{"formula": "nitrogen at the Σ17 (530) symmetric grain boundary with tilt axis [001] in body-centred cubic tungsten", "case": "interstitial solute, N/A = 3.42 nm⁻²", "xc": "DFT (r2SCAN)", "remark": "the solute changed the boundary's structure", "nearest-neighbour N–W spacing (minimum) [Å]": 2.01, "Bader charge of the N solute [e]": -1.61, "segregation-induced normal expansion of the grain boundary, relative to the undecorated boundary [Å]": 0.16}